* La2O2Te (space group I4/mmm): r2SCAN mean on site force constant (La) 176 N/m, mean on site force constant (O) 132 N/m, mean on site force constant (Te) 56 N/m
* CaPtP (space group Pmc21), holes: r2SCAN + SOC (remark: The undoped crystal's own electrons and holes change the coefficient by 10 μV/K or more up to 10²⁰ per cm³ at 300 K, up to 10²⁰ at 600 K and up to 10²¹ at 900 K, and the second set's often at heavier doping and lower temperature too. Those values, of which some even have their sign reversed, hang on the overlap, and on giving electrons and holes the same relaxation time. r2SCAN can close a real gap. HSE06 gives these bands no gap) Seebeck coefficient at 600 K (doping 1e+18 per cm³) -33 μV/K, Seebeck coefficient at 600 K (doping 1e+19 per cm³) -31 μV/K, Seebeck coefficient at 600 K (doping 1e+20 per cm³) -8 μV/K, Seebeck coefficient at 600 K (doping 1e+21 per cm³) 40 μV/K
* Sr2PtTeO6 (space group C2/m), electrons: HSE06 + SOC Seebeck coefficient at 900 K (doping 1e+18 per cm³) -756 μV/K, Seebeck coefficient at 900 K (doping 1e+19 per cm³) -558 μV/K, Seebeck coefficient at 900 K (doping 1e+20 per cm³) -363 μV/K, Seebeck coefficient at 900 K (doping 1e+21 per cm³) -184 μV/K
* Pd1 Se3 Si1 (space group C2/m): r2SCAN + SOC (remark: The undoped crystal's own electrons and holes change the coefficient by 10 μV/K or more up to 10¹⁸ per cm³ at 900 K, and the second set's often at heavier doping and lower temperature too. Those values hang on the gap, and on giving electrons and holes the same relaxation time. r2SCAN usually makes a gap too narrow. HSE06 gives these bands a gap of 1.82 eV) undoped carriers of each sign (600 K) 2.5e+15 per cm³, undoped carriers of each sign (900 K) 2.4e+17 per cm³